Calculated properties

Within r2SCAN+rVV10, the reaction O-Fe(C5H5)* + HCOOH → O-Fe(O2CH)* + CpH (co-reactant's ligand exchange; following O-H* + FeCp2 → O-Fe(C5H5)* + CpH; the grafted Fe is bonded to one O and one OH of the surface) on α-cristobalite SiO₂(101) with single silanols (one OH per surface Si) at 4.9 per nm² (1.63 nm² cell) is found to have a H-C distance at the transition state (a bond that the reaction forms) of 1.36 Å, a Fe-O distance at the transition state (a bond that the reaction forms) of 2.05 Å, a O-H distance at the transition state (a bond that the reaction breaks) of 1.29 Å, a Fe-C distance at the transition state (a bond that the reaction breaks, shortest of 5) of 2.12 Å, a Fe-C distance at the transition state (a bond that the reaction breaks, longest of 5) of 2.76 Å and a lower bound on the transition state's imaginary frequency of 1067 cm-1.
Within r2SCAN+rVV10, the reaction O-H* + (O)2GaMe* → (O)3Ga* + CH4 (later ligand exchange; following O-H* + GaMe3 → O-GaMe2* + CH4 and then O-H* + O-GaMe2* → (O)2GaMe* + CH4; the grafted Ga is bonded to three O of the surface) on hydroxylated HfO₂(001) of the monoclinic phase, with 7.6 bridging OH groups per nm² (1.06 nm² cell) is found to have a H-C distance at the transition state (a bond that the reaction forms) of 1.34 Å, a Ga-O distance at the transition state (a bond that the reaction forms) of 1.96 Å, a O-H distance at the transition state (a bond that the reaction breaks) of 1.37 Å, a Ga-C distance at the transition state (a bond that the reaction breaks) of 2.17 Å and a lower bound on the transition state's imaginary frequency of 1354 cm-1.
Within r2SCAN+rVV10, the reaction O-H* + InMe3 → O-InMe2* + CH4 (first ligand exchange) on TiN(111) surface with every next-layer N site taken by O and H bound to one O in three (0.93 nm² cell) is found to have a H-C distance at the transition state (a bond that the reaction forms) of 1.43 Å, a In-O distance at the transition state (a bond that the reaction forms) of 2.21 Å, a O-H distance at the transition state (a bond that the reaction breaks) of 1.19 Å, a In-C distance at the transition state (a bond that the reaction breaks) of 2.39 Å and a lower bound on the transition state's imaginary frequency of 989 cm-1.
Within r2SCAN+rVV10, the reaction N-H* + Y(MeCp)3 → N-Y(MeCp)2* + MeCpH (first ligand exchange) on β-Si₃N₄(0001) terminated with 6.0 NH₂ and 6.0 NH groups per nm² (1.50 nm² cell) is found to have a H-C distance at the transition state (a bond that the reaction forms) of 1.27 Å, a Y-N distance at the transition state (a bond that the reaction forms) of 2.45 Å, a N-H distance at the transition state (a bond that the reaction breaks) of 1.64 Å, a Y-C distance at the transition state (a bond that the reaction breaks, shortest of 5) of 2.75 Å, a Y-C distance at the transition state (a bond that the reaction breaks, longest of 5) of 3.09 Å and a lower bound on the transition state's imaginary frequency of 597 cm-1.